Q: What does r2SCAN meta-GGA give for tetragonal Ca2MnIr3Ge4 (space group P-4m2, tetragonal)?
A: The shear modulus is 35.8 GPa, the Young's modulus is 98.0 GPa, the Poisson ratio is 0.37, the density is 9.18 g/cm³, the hydrostatic bulk modulus is 122 GPa and the universal anisotropy index is 0.44.

Q: What does r2SCAN meta-GGA give for TiPdIn (space group Cmcm)?
A: The shear modulus is 43.4 GPa, the Young's modulus is 117 GPa, the Poisson ratio is 0.34, the density is 8.55 g/cm³, the hydrostatic bulk modulus is 124 GPa and the universal anisotropy index is 1.5.